Simulation summary

crystal & symmetry & functional & calculated band gap [eV] & experimental value \\
\hline
In$_3$O$_6$W & Amm2, orthorhombic & r²SCAN & 0.00 & - \\
NiO$_4$Re & I4$_1$md, tetragonal & r2SCAN+U & 0.00 & - \\
Cl$_6$Cs$_2$GeSn & Fm$\bar{3}$m, cubic & HSEsol & 1.10 & - \\
AsScSe$_2$V & R3m, rhombohedral & r2SCAN+rVV10 & 0.00 & - \\
Li$_6$MnO$_4$ & P4$_2$/nmc, tetragonal & HSE06 & 4.14 & - \\
AcBiPt & Pnma, orthorhombic & r²SCAN & 0.00 & - \\
AsMg$_2$P$_3$Si$_2$ & C2, monoclinic & HSE06 & 1.93 & - \\
InN$_4$NbW & Imm2, orthorhombic & r²SCAN & 0.00 & - \\
CoMoNiS$_4$ & Pmmn, orthorhombic & r2SCAN+rVV10 & 0.00 & - \\
YZn4Ge2 & P63/mmc & r²SCAN & 0.00 & - \\
Ni$_3$O$_5$V & P$\bar{1}$, triclinic & r2SCAN+U & 1.16 & - \\
AlHfIrMg & F$\bar{4}$3m, cubic & r²SCAN & 1.23 & - \\
AlInS$_6$Si$_2$ & I4/mcm, tetragonal & r²SCAN & 2.34 & - \\
CdTe & P$\bar{3}$m1, trigonal & HSE06 with spin-orbit coupling & 1.29 & CdTe (β, F-43m): band gap 1.44 eV (300 K) \\
Bi$_2$O$_3$ & Fdd2, orthorhombic & r²SCAN & 2.62 & Bi2O3 (tetragonal): band gap 2.78 eV \\
F$_4$PtTi & P2$_1$/m, monoclinic & r2SCAN+U & 0.00 & - \\
CuGaSi$_2$ & I4/mmm, tetragonal & r²SCAN & 0.00 & - \\
AlMgN$_3$Sr$_2$ & Cm, monoclinic & r²SCAN & 2.26 & - \\
Cr$_3$H$_{12}$K$_2$Na & C2/c, monoclinic & HSE06 & 3.16 & - \\
N$_2$SiTi$_4$ & Cmcm, orthorhombic & r²SCAN & 0.00 & - \\
BBeGeLa$_2$Si & P6$_3$mc, hexagonal & GGA-PBEsol & 0.00 & - \\
Mn$_2$O$_6$SiSn & Pm, monoclinic & r2SCAN+U+rVV10 & 0.61 & - \\
FRb$_3$S$_2$ & R$\bar{3}$c, rhombohedral & GW (G₀W₀@HSE06) & 4.75 & - \\
Nb$_2$S$_4$V & Pbcn, orthorhombic & HSE06 & 0.43 & - \\
Co$_2$FeNZr$_3$ & Fd$\bar{3}$m, cubic & r²SCAN & 0.00 & - \\
InCmO$_3$ & R3c, rhombohedral & HSE06 & 3.61 & - \\
NiCm2HfAs2F4 & P3m1 & HSE06 & 0.83 & - \\
BiFNiO$_2$ & Cc, monoclinic & HSE06 & 3.42 & - \\
Bi$_2$O$_7$Pt$_2$ & Fd$\bar{3}$m, cubic & HSE06 & 2.09 & - \\
Cs$_3$O$_4$Os & I4/mmm, tetragonal & HSE06 & 1.59 & - \\
Ca$_3$Se$_2$Te & Cmcm, orthorhombic & r²SCAN & 1.82 & - \\
AlF$_6$KLiRb & Pnma, orthorhombic & HSE06 & 9.98 & - \\